First-principles data

- SrCu<sub>7</sub>O<sub>12</sub> (strontium copper oxide) [#204], nitrogen substituting for oxygen (N<sub>O</sub>), 1 in 24: DFT (r2SCAN) mean density of states in a window of roughly ±0.4 eV centred on E<sub>F</sub> 0.435 states/eV per atom
- CaLa<sub>2</sub>AgAu<sub>5</sub> intermetallic [#38]: DFT-PBEsol formation energy per atom -0.7 eV atom⁻¹
- Ca<sub>3</sub>Mg<sub>2</sub>Ga<sub>4</sub> intermetallic [#12]: MACE-MPA-0 (machine-learned potential) G<sub>VRH</sub> 18.32 GPa, VRH-averaged elastic modulus E 46.53 GPa, Poisson's ratio ν<sub>H</sub> in the Hill approximation 0.270, longitudinal sound velocity v<sub>l</sub> (polycrystalline) 4.158 km s⁻¹, shear sound speed (polycrystalline) 2.336 km s⁻¹, θ<sub>D</sub> from elastic constants 266.1 K
- CoNiCu<sub>4</sub> intermetallic [#8]: MACE-MPA-0 (machine-learned potential) G<sub>VRH</sub> 56.77 GPa, VRH-averaged elastic modulus E 150.7 GPa, Poisson's ratio ν<sub>H</sub> in the Hill approximation 0.328, longitudinal sound velocity v<sub>l</sub> (polycrystalline) 4.999 km s⁻¹, shear sound speed (polycrystalline) 2.531 km s⁻¹, θ<sub>D</sub> from elastic constants 373.0 K
- Au3Ag6In2, (001) film, about 10 Å thick (on the ordered crystal's own axes): hybrid DFT (HSE06) (remark: doubtful) mean density of states in a window of roughly ±0.2 eV centred on E<sub>F</sub> 0.255 states/eV per atom
- TaW2S6 [Cm]: DFT (LDA) (remark: doubtful: the average over energy may be far from the value at the Fermi level itself, and can even change the other way) mean density of states in a window of roughly ±0.4 eV centred on E<sub>F</sub> 0.292 states/eV per atom
- YSc<sub>2</sub>Pd<sub>4</sub>In intermetallic [#166], (10-10) slab, 6.7 Å film: DFT (r2SCAN) average distance from each atom to its closest neighbor 2.722 angstrom, height difference between the highest and lowest nuclei in the film 5.698 angstrom, shortest interatomic distance 2.601 angstrom
- Pb<sub>3</sub>CdSnS<sub>5</sub> (lead cadmium tin sulfide) [#160]: MACE-MPA-0 (machine-learned potential) cell volume per atom 25 Å³/atom
- Ba<sub>2</sub>MgCu<sub>3</sub>As<sub>4</sub> (barium magnesium copper arsenide) [#115], neutral arsenic monovacancy (V<sub>As</sub>) (site 3 of 3), 30-atom cell: DFT (r2SCAN) mean density of states in a window of roughly ±0.4 eV centred on E<sub>F</sub> 0.141 states/eV per atom
- SnGeSi<sub>2</sub>Se<sub>8</sub> [#5], neutral selenium monovacancy (V<sub>Se</sub>) (site 3 of 4), 48-atom cell: hybrid DFT (HSE06) calculated maximum bandgap in the neighbourhood of the Fermi energy 2.365 eV, calculated energy gap between occupied and unoccupied states 2.365 eV
- Cs<sub>2</sub>Pd<sub>3</sub>S<sub>4</sub> (cesium palladium sulfide) [#69], (110) slab, 8.1 Å film: PET-OMat-S (machine-learned potential) γ<sub>surf</sub> 0.7 J m-2
- ZrAu [P4/mmm], (110) surface, 10.7 Å film: LDA+SOC (remark: doubtful: it includes the strain energy of another functional's geometry) γ<sub>surf</sub> 1.7 J m-2
- Ca<sub>2</sub>CrSbO<sub>6</sub> [#14], (010) slab, 11.0 Å film: WC (remark: doubtful: it includes the strain energy of another functional's geometry) γ<sub>surf</sub> 1.0 J m-2
- Cu<sub>2</sub>HgGeS<sub>4</sub> [#42]: DFT (r2SCAN) a 7.791 angstrom, b 7.794 angstrom, lattice parameter c 10.49 angstrom, ρ 5.512 g/cm^3, average distance from each atom to its closest neighbor 2.304 angstrom, average distance from Ge to its 4 nearest neighbors 2.253 angstrom [experiment: Cu2HgGeS4 (tetragonal, low-temperature modification, I-42m): density = 5.5339 g/cm³ (X-ray density)]
- TaNb<sub>2</sub>WMo<sub>4</sub> intermetallic [#10]: DFT (r2SCAN) cell volume per atom 16 Å³/atom
- RbNa<sub>2</sub>SbO<sub>4</sub> [#121]: DFT-PBEsol formation energy per atom -1.6 eV atom⁻¹